At the r2SCAN meta-GGA level, the point defect As_Ge (site 2 of 2) in GeSi₆ (space group Cm) (1 of 6 replaced) shows a substitutional energy of 0.62 eV.